Calculated properties

* Pd substituted at the Ir position in non-crystalline Ir45Ta55, mean of the per-site values: RPBE on r²SCAN geometries (remark: not checked against measurements; a learned potential made the glass; only 2 sites gave a value; sites were chosen for an easy hop of the host's atom) binding energy to a neighbouring Ir vacancy (positive if they attract) -0.01 eV, barrier to hop into a neighbouring Ir vacancy 0.76 eV